Computed values

bilayer with LaOCl on top of MoO3; r2SCAN+rVV10; interfacial dipole step ΔV: -0.0127 eV